Calculated properties

When In4Ga2P3Sb3 (Cm, #8) (+0.8% biaxial strain in the (001) plane) is calculated with MACE-MPA-0+D3(BJ) (machine-learned potential), the cell volume per atom is 28.0 Å³/atom. We ran GFN1-xTB (tight binding) on In3P2As (Imm2, #44) and found that its cell volume per atom is 27.0 Å³/atom. We ran MACE-MPA-0 (machine-learned potential) on FeIr6Au (P4/mmm, #123) and found that its lowest zone-center optical phonon frequency (negative if imaginary) is 85.28 cm⁻¹. We ran DFT-PBE on LaPb2TaO6 (Pmm2, #25) and found that its electron effective mass m* is 0.41 m_0. We ran r2SCAN+D3(BJ) on trigonal Se (P3221) (remark: doubtful: it includes the strain energy of another functional's geometry) and found that its total-energy difference E − E_P3121 is -0.01 meV per atom. We ran CHGNet 0.3.0 (machine-learned potential) on WTi3O8 (C2/m) (+0.75% biaxial strain in the (010) plane) and found that its cell volume per atom is 11.2 Å³/atom. We ran PET-OMat-S (machine-learned potential) on GeSi4C4Sn (P3m1) and found that its cell volume per atom is 13.4 Å³/atom. We ran LAK on ZrCd (P4/nmm, #129) and found that its cell volume per atom is 23.5 Å³/atom. When InGa4P5 (I-4m2, #119) is calculated with revPBE+D3(BJ), the theoretical VBM–CBM gap is 1.51 eV. When CuZnSe2 (R3m, #160) is calculated with DFT (r2SCAN), the cell volume per atom is 21.4 Å³/atom. We ran DFT-PBEsol on WTiSi2 (Pmc21, #26) (+3% biaxial strain in the (001) plane, other dimensions held) and found that its average DOS within approximately ±0.2 eV of the Fermi level is 0.727 states/eV per atom, its strain energy per atom is 34.89 meV per atom and its ⟨σ_∥⟩ (tension positive) is 12.48 GPa. When InGaPAs (R3m, #160) (on the lattice of InGaPSb) is calculated with PBE+D3(BJ), the elastic stiffness constant C44 is 28.77 GPa. We ran DFT-PBEsol on Co2Pd2Mn (R3m, #160) (+2.4% biaxial strain in the (0001) plane) and found that its spin polarisation near the Fermi level is -39.63 % and its ⟨σ_∥⟩ (tension positive) is 7.181 GPa. When IrNiSi2 (Pmm2, #25) (+2% biaxial strain in the (001) plane) is calculated with DFT-PBEsol, the average DOS within approximately ±0.2 eV of the Fermi level is 0.298 states/eV per atom, the mean Fermi velocity ⟨v_F⟩ is 5.284 10⁵ m/s, the strain energy per atom is 10.52 meV per atom and the ⟨σ_∥⟩ (tension positive) is 6.775 GPa. When RuNi3Ge3Si (Pm, #6) (-2.4% biaxial strain in the (001) plane) is calculated with r2SCAN+rVV10, the average DOS within approximately ±0.2 eV of the Fermi level is 0.222 states/eV per atom. We ran r2SCAN+D3(BJ) on Hf3SSe5 (R3) and found that its electron effective mass m* is 0.51 m_0. When PbSbAsO6 (P-31c, #163) (+1.2% biaxial strain in the (0001) plane) is calculated with MACE-MPA-0 (machine-learned potential), the cell volume per atom is 14.5 Å³/atom. When ScInGa2O6 (R3) (+1.5% biaxial strain in the (0001) plane) is calculated with DFT-PBEsol, the theoretical VBM–CBM gap is 2.57 eV. When Al2SeS (P-6m2, #187) is calculated with hybrid DFT (HSE06), the theoretical minimum direct band gap is 3.132 eV. When HgTe (F-43m, #216) (+4.5% shear strain between [110] and [001]) is calculated with DFT-PBEsol, the strain energy per atom is 4.387 meV per atom and the σ_shear is 0.931 GPa. We ran DFT (r2SCAN) on Ga2BP3 (Imm2, #44) (at 10 GPa) and found that its electron effective mass m* is 0.32 m_0. When Li2TaNbO6 (P4/m, #83) is calculated with hybrid DFT (HSE06), the theoretical VBM–CBM gap is 3.36 eV. When Au2CuSn3 (C2/m, #12) (+1% uniaxial strain along [010]) is calculated with DFT-PBEsol, the cell volume per atom is 21.1 Å³/atom. When WMoO6 (P4/mmm) is calculated with MACE-MPA-0 (machine-learned potential), the G_VRH is 111.2 GPa, the E_VRH is 281.6 GPa, the elastic stiffness constant C11 is 518.8 GPa, the elastic stiffness constant C12 is 42.55 GPa, the elastic stiffness constant C13 is 40.72 GPa and the elastic stiffness constant C33 is 518.6 GPa. When KLiTaNbO6 (R3, #146) is calculated with DFT-PBEsol, the cell volume per atom is 12.4 Å³/atom. We ran DFT-PBEsol on InSnO3Br (Pmmm, #47) and found that its maximum first-shell In–neighbour separation r_max is 2.001 Å. When In3GaAl2N6 (P3m1) is calculated with DFT-PBEsol, the elastic stiffness constant C33 is 306.7 GPa, the elastic stiffness constant C44 is 58.56 GPa, the Poisson's ratio (Hill) is 0.305, the Vickers hardness (empirical model) is 10.76 GPa, the longitudinal acoustic velocity (polycrystalline average) is 6.598 km s⁻¹ and the transverse elastic wave velocity in the polycrystal is 3.492 km s⁻¹. When Hg2SSe (P3m1, #156) (+2.4% biaxial strain in the (0001) plane) is calculated with Stillinger-Weber (force field), the lowest zone-center optical phonon frequency (negative if imaginary) is 49.59 cm⁻¹. We ran revTPSS on TaW3S7Se (P3m1, #156) (remark: doubtful: it includes the strain energy of another functional's geometry) and found that its formation energy from the elements is -0.83 eV/atom. When Cd6SSe2Te3 (P3m1) is calculated with DFT-PBEsol, the cell volume per atom is 30.2 Å³/atom. When Sn2Ge3SiN8 (Cm, #8) (+1.2% uniaxial strain along [001]) is calculated with HSE06@PBE, the theoretical minimum direct band gap is 2.225 eV. We ran HSE03 on ScGaO3 (Cm, #8) (on the lattice of ScAlO3) and found that its theoretical minimum direct band gap is 4.665 eV.